[r2SCAN shifted to the HSE06 gap with spin–orbit coupling] Bi12SnO20 (I23): photon energy at which the direct absorption coefficient reaches 10 μm⁻¹ = 3.74 eV, absorption coefficient at 589 nm from direct transitions = 0.00 per μm, ideal PCE at 0.5 μm absorber thickness (direct transitions only) = 1.2 %
[r2SCAN shifted to the HSE06 gap] cubic KSrYWO6 (F-43m): photon energy at which the direct absorption coefficient reaches 10 μm⁻¹ = 4.66 eV, absorption coefficient at 589 nm from direct transitions = 0.00 per μm, ideal PCE at 0.5 μm absorber thickness (direct transitions only) = 0.0 %
[r2SCAN shifted to the HSE06 gap] cubic sodium thioantimonite (P213): photon energy at which the direct absorption coefficient reaches 10 μm⁻¹ = 3.35 eV, absorption coefficient at 589 nm from direct transitions = 0.00 per μm, ideal PCE at 0.5 μm absorber thickness (direct transitions only) = 2.0 %
[r2SCAN shifted to the HSE06 gap] Li2NiH6 (Fm-3m): photon energy at which the direct absorption coefficient reaches 10 μm⁻¹ = 5.84 eV, absorption coefficient at 589 nm from direct transitions = 0.00 per μm, ideal PCE at 0.5 μm absorber thickness (direct transitions only) = 0.0 %
[r2SCAN shifted to the HSE06 gap] cubic CdPd(CN)6 (Fm-3m): photon energy at which the direct absorption coefficient reaches 10 μm⁻¹ = 5.97 eV, absorption coefficient at 589 nm from direct transitions = 0.00 per μm, ideal PCE at 0.5 μm absorber thickness (direct transitions only) = 0.0 %
[r2SCAN+rVV10 shifted to the HSE06 gap] cubic (H3O)SbF6 (I213): photon energy at which the direct absorption coefficient reaches 10 μm⁻¹ = 8.29 eV, absorption coefficient at 589 nm from direct transitions = 0.00 per μm, ideal PCE at 0.5 μm absorber thickness (direct transitions only) = 0.0 %
[r2SCAN shifted to the HSE06 gap] NaIrPbH6 (F-43m): photon energy at which the direct absorption coefficient reaches 10 μm⁻¹ = 4.47 eV, absorption coefficient at 589 nm from direct transitions = 0.00 per μm, ideal PCE at 0.5 μm absorber thickness (direct transitions only) = 3.7 %
[r2SCAN shifted to the HSE06 gap] cubic Rb2NdPuO6 (Fm-3m): photon energy at which the direct absorption coefficient reaches 10 μm⁻¹ = 3.28 eV, absorption coefficient at 589 nm from direct transitions = 0.00 per μm, ideal PCE at 0.5 μm absorber thickness (direct transitions only) = 2.5 %
[r2SCAN+rVV10 shifted to the HSE06 gap] cubic Cs2NaPmCl6 (Fm-3m): photon energy at which the direct absorption coefficient reaches 10 μm⁻¹ = 6.63 eV, absorption coefficient at 589 nm from direct transitions = 0.00 per μm, ideal PCE at 0.5 μm absorber thickness (direct transitions only) = 0.0 %
[r2SCAN shifted to the HSE06 gap] cubic thorium dioxide (Fm-3m): photon energy at which the direct absorption coefficient reaches 10 μm⁻¹ = 7.01 eV, absorption coefficient at 589 nm from direct transitions = 0.00 per μm, ideal PCE at 0.5 μm absorber thickness (direct transitions only) = 0.0 %
[r2SCAN shifted to the HSE06 gap] cubic Cs3RhH6 (Fm-3m): photon energy at which the direct absorption coefficient reaches 10 μm⁻¹ = 5.25 eV, absorption coefficient at 589 nm from direct transitions = 0.00 per μm, ideal PCE at 0.5 μm absorber thickness (direct transitions only) = 0.0 %
[r2SCAN shifted to the HSE06 gap] cubic zinc hexafluorotitanate (Fm-3m): photon energy at which the direct absorption coefficient reaches 10 μm⁻¹ = 7.52 eV, absorption coefficient at 589 nm from direct transitions = 0.00 per μm, ideal PCE at 0.5 μm absorber thickness (direct transitions only) = 0.0 %